Simulation summary

[RPBE] Mg/Fe(100) (single adatom): minimum adatom–Fe distance at the TS of the lowest-barrier hop = 2.58 Å, height above the topmost atom of the clean surface at the saddle point of the lowest-barrier hop = 1.84 Å, Bader charge at the saddle point of the lowest-barrier hop = 0.86 e, adatom local spin magnetic moment, magnitude, by Hirshfeld analysis at the saddle of the minimum-barrier hop = 0.11 μ_B